First-principles data

Formula & Space group & Theory & Remark & Result \\
\hline
FeO$_6$SbZr & P312 & HSE06 & - & volume per atom 11.5 Å^3/atom \\
La5Si4 & P41212 & r²SCAN & the magnetic order is undecided & maximum on-site magnetic moment 0.22 μB; μ$_{0M}$ 0.09 T; modulus of the electron spin polarization P(E$_F$) 23 %; E(lowest non-FM order) − E(FM) 2 meV per magnetic atom \\
monoclinic O$_6$SbScSr$_2$(11$\bar{3}$) slab & - & r²SCAN & - & surface energy γ 1.48 J/m² \\
Sc2(CN2)3 & R-3c & HSE06 & - & calculated bandgap 4.67 eV \\